DFT results

According to r2SCAN meta-GGA, ordered Ba0.5Ca0.5SnSb2 (#26) has a mean atomic volume of 33.0 Å3/atom. At the the RPA on formation and cohesion (on r2SCAN's orbitals) level, TiP-type HfAs (P63/mmc) shows a cohesive energy in the random-phase approximation of 5.63 eV/atom. According to r2SCAN+rVV10, B3P2S (#166) has a mean atomic volume of 12.4 Å3/atom. At the r2SCAN meta-GGA level, MnCoPt (Cm) (remark: the magnetic order is undecided) shows a largest local moment of 4.00 μ_B, a magnetic polarization J of 0.00 T and a magnitude of the spin polarization at the Fermi level of 0.00 %. At the GGA-PBEsol level, LaFe2Ge2 (#139) shows a mean atomic volume of 16.7 Å3/atom. At the r2SCAN+rVV10 level, CdSnSb2 (100) (#14) shows a surface energy σ of 0.40 J m⁻². At the r2SCAN meta-GGA level, MnGe (#194) shows a mean atomic volume of 16.3 Å3/atom. At the r2SCAN meta-GGA level, WC-type TaN (no spin) shows an E_form of -1.34 eV/atom. Experimentally, TaN (phase not stated) has a formation enthalpy of -58.2 kcal/mol (298 K). At the r2SCAN+rVV10 level, PtSnO (#4) shows a crystallographic density Dx of 12.12 g/cm³, a formation energy with respect to competing phases of 90 meV/atom, an E_coh of 5.27 eV/atom and a DOS at the Fermi level of 0.15 per eV per atom. According to GGA-PBEsol, the (11-26) surface of Cr6CN3 (R3) (no spin) has a surface energy σ of 2.52 J m⁻². According to r2SCAN meta-GGA, HgF2 (130) (#64) (remark: perhaps lowered by a distortion) has a surface energy σ of 0.40 J m⁻². According to AFQMC on cohesion (against r2SCAN+rVV10), chalcopyrite BeSiAs2 (#122) has an AFQMC correction to E_coh of -0.14 eV/atom.